crystal  symmetry  case  method  remark  cell spin magnetic moment [Bohr magnetons]  maximum site-projected spin moment [Bohr magnetons]
RbBrCl2  R-3m  neutral Cl vacancy, 48-atom cell  r²SCAN  -  1  0.480
Mg$_3$MnN$_3$  P3, trigonal  neutral Mg-on-Mn antisite, 42-atom cell  LDA+U  -  3.001  2.433
1T-platinum disulfide  P$\bar{3}$m1, trigonal  Re dopant on a Pt site, 1 in 9  r²SCAN+rVV10  -  3.001  2.257
ordered In$_{1.5}$Al$_{0.5}$Se$_3$  Cm, monoclinic  Sn dopant on an In site (4-fold site), 1 in 12  r²SCAN+D3(BJ)  doubtful  0.372  0.058